r2SCAN+rVV10 predicts that the band of the N-H stretch of hydrogen-bonded NH2 bonded to two Si (the higher in wavenumber of 2 such; one mode per cell) at the reacting site before the step N-MoF5* + NH3 → N-MoF4(NH2)* + HF (earlier: MoF6 binds at N-H and loses F as HF; one surface proton had also moved) on β-Si₃N₄(0001) with 6.0 NH₂/nm² and 6.0 NH/nm² (1.5 nm² cell) (remark: such values missed their lab check in r2SCAN+rVV10; rough for a hydrogen-bonded group) has an anharmonic wavenumber estimated from a Morse potential of 2767 1/cm.
r2SCAN+rVV10 predicts that the band of the O-H stretch of hydrogen-bonded OH bonded to Hf and Si (one mode per cell) at the reacting site before the step O-H* + O-HfCl3* → (O)2HfCl2* + HCl (earlier: HfCl4 binds at O-H and loses Cl as HCl) on OH-terminated amorphous SiO₂ (4.1 OH nm⁻²) (1.5 nm² cell) (remark: such values missed their lab check in r2SCAN+rVV10; one small patch, and a learned potential made the glass; rough for a hydrogen-bonded group) has an anharmonic wavenumber estimated from a Morse potential of 3235 1/cm.
r2SCAN+rVV10 predicts that the band of the N-H stretch of weakly hydrogen-bonded NH2 bonded to Al and N (one mode per cell) at the reacting site after the step N2H4(g) → N2H3* + H* (at two bonded surface atoms (bare Al and bare N)) on clean AlN(10-10) (1.2 nm² cell) (remark: the product may have lower forms; rough for a hydrogen-bonded group) has an anharmonic wavenumber estimated from a Morse potential of 3031 1/cm.